Simulation summary

amorphous-Al₂O₃/β-Ga₂O₃(-201) stack, O vacancy with added H (charge +1; 0.9 Å into the amorphous Al2O3 from the interface; nearest its centre are H at 0.0 Å, Al at 1.7 Å and Al at 1.8 Å) in a stack by PBEsol on HSE06 geometries (remark: atoms' shifts narrowly missed their lab check; one small model of the interface; the glass has partly ordered) -> defect-induced O 1s BE shift without final-state effects (mean of 2 atoms 2.7 Å from the defect center, higher signed value of the 2 site types there) 0.52 eV, initial-state O 1s binding energy shift due to the defect, for a single atom 2.8 Å from the defect centre 0.48 eV, initial-state Al 2p binding energy shift due to the defect, for a single atom 2.9 Å from the defect centre 0.45 eV, defect-induced ΔEB(O 1s) (initial state, one atom 3.0 Å from the defect center, lower of 2 distinct values there) 0.41 eV, change in O 1s binding energy on introducing the defect (initial-state model, single atom, higher in value of 2 kinds of site 3.0 Å from the defect centre) 0.47 eV, initial-state O 1s binding energy shift due to the defect, for a single atom 3.1 Å from the defect centre 0.43 eV
diffusion of silver along the Σ3 (112)[1-10] symmetrical tilt grain boundary in body-centered cubic molybdenum by RPBE (remark: the same calculation in r2SCAN missed its lab check) -> ΔE for moving the solute from its most stable bulk Mo site to the segregation site (negative = downhill) -0.35 eV